Simulation summary

Pt5Cu4 in P1, point defect Zn_Cu (site 1 of 4), 1 of 16 replaced
functional: PBEsol
mean density of states in a window of roughly ±0.4 eV centred on E_F: 0.779 states/eV per atom

V3WMo4 in P4/mmm, neutral W vacancy, 32-atom cell
functional: r2SCAN
mean density of states in a window of roughly ±0.4 eV centred on E_F: 0.746 states/eV per atom

Hf4FeGa in P4/mcc
functional: LDA
mean density of states in a window of roughly ±0.4 eV centred on E_F: 1.094 states/eV per atom

Cu2As2O7 in C2/c
functional: PBEsol
remark: not the ground state; doubtful: the moment doesn't fit the electron count, so bands are partly filled on this k-mesh
mean density of states in a window of roughly ±0.4 eV centred on E_F: 0.260 states/eV per atom
spin polarization P close to the Fermi level: -4.80 %
highest spin moment of any atom: 0.549 μB

La2AsTe in R-3m, neutral H interstitial, 28-atom cell
functional: LDA
mean density of states in a window of roughly ±0.4 eV centred on E_F: 0.409 states/eV per atom

Hf2Pt2Se3Te5 in Cm, point defect Sb_Te (site 4 of 5), x_Sb = 20%
functional: rVV10
mean density of states in a window of roughly ±0.4 eV centred on E_F: 0.296 states/eV per atom

Ti6NbMoC4 in R3m
functional: optPBE-vdW
mean density of states in a window of roughly ±0.4 eV centred on E_F: 0.752 states/eV per atom

Mg2Ti4CN in P-3m1, B substituting for C, 1 in 4
functional: r2SCAN
mean density of states in a window of roughly ±0.4 eV centred on E_F: 0.666 states/eV per atom

CoNi3Cu2Al6 in Amm2
functional: HSE06
mean density of states in a window of roughly ±0.4 eV centred on E_F: 0.274 states/eV per atom

ditantalum silicide in I4/mcm, point defect Mg_Si, x_Mg = 12.5%
functional: PBEsol
mean density of states in a window of roughly ±0.4 eV centred on E_F: 0.614 states/eV per atom

Ti5Ta2Pd in Fmm2, neutral point defect V_Ta, 32-atom supercell
functional: r²SCAN+D3(BJ)
mean density of states in a window of roughly ±0.4 eV centred on E_F: 1.276 states/eV per atom

Sc4Pd3In in R-3m, neutral point defect Pd_In, 32-atom supercell
functional: r2SCAN
mean density of states in a window of roughly ±0.4 eV centred on E_F: 0.633 states/eV per atom